Calculated properties

compound & case & theory & remark & result \\
\hline
bare Si0.5Ge0.5(100), with buckled dimers (p(2×2)) & Si atom (bonded to 2 H and 2 I) of intact adsorbed SiH2I2, coverage 0.82 per nm² & r²SCAN+rVV10 & one random arrangement of the alloy; at best metastable, as a reacted form is lower & d_min(Si–H) 1.47 angstrom; largest bond length d(Si–H) 1.48 angstrom; d_min(Si–I) 2.43 angstrom; largest bond length d(Si–I) 2.51 angstrom; vertical distance above the highest heavy atom of the adsorbate-free surface 2.1 angstrom \\
polar orthorhombic (Pca21) HfO2 with Ti on 12.5% of the cation sites & Hf28Ti4O64 SQS (one configuration), (111) film strained biaxially by +2%, collective polarization reversal with role reversal of polar and spacer layers & DFT (PBEsol) & the same calculation in r2SCAN+rVV10 missed its lab check; real films switch at far lower fields & intrinsic coercive field from the maximum slope of the switching path, forward 8.7 MV/cm; Ec (intrinsic, max. path slope, backward) 7.9 MV/cm \\